DFT results

compound & space group & method & remark & magnetization M [μB/atom] \\
\hline
K3PdHg2 & Pnma & DFT-r2SCAN & - & 0.00 \\
GdCu$_4$Au & F-43m, #216 & DFT-r2SCAN & the magnetic order is undecided & 1.22 \\
c-trizirconium tetranitride & I-43d, #220 & DFT-r2SCAN & - & 0.00 \\
Pb3V2O8 & P21/c & DFT-r2SCAN & - & 0.00 \\
Ba$_3$ZrTi$_2$O$_9$ & P6$_3$/mmc, #194 & DFT-r2SCAN & - & 0.00 \\
HfIn & P4/mmm, #123 & r²SCAN+rVV10 & - & 0.00 \\
Pd2Sb & I4/mmm & DFT-r2SCAN & - & 0.00 \\
LiIrO$_4$ & P2$_1$/c, #14 & DFT-r2SCAN & - & 0.00 \\
ZrCoGe$_3$ & Cmmm, #65 & DFT-r2SCAN & - & 0.00 \\
Ba3HgIn & Pmc21 & r²SCAN+rVV10 & the magnetic order is undecided & 0.02 \\
Al$_4$C$_2$SeS & I-4, #82 & DFT-HSE06 & - & 0.00 \\
ZrB12 & Fm-3m & r²SCAN+rVV10 & - & 0.00 \\
NbNi47Ge16 & I4/mmm & DFT-r2SCAN & - & 0.00 \\
Bi$_2$ZrO$_5$ & Pnma, #62 & DFT-r2SCAN & - & 0.00 \\
V$_3$C & P6$_3$22, #182 & DFT-r2SCAN & - & 0.00 \\
HfAuGa & P-6m2, #187 & DFT-r2SCAN & - & 0.00 \\